Calculations on LaYFe2CSi2 (Cm) with PET-OMat-S (machine-learned potential) yield an energy of formation of -0.6 eV per atom.

Calculations on Co$_{4}$Fe$_{3}$Ni (P-4m2) with GGA-PBEsol (remark: doubtful) yield an energy of formation of 0.0 eV per atom.

With GGA-PBEsol, we obtain for Cu6InGe (P4/mmm) an energy of formation of 0.0 eV per atom.

With vdW-DF, we obtain for In$_{7}$NAs$_{6}$ (R3m) (remark: doubtful: it includes the strain energy of another functional's geometry) an energy of formation of -0.1 eV per atom.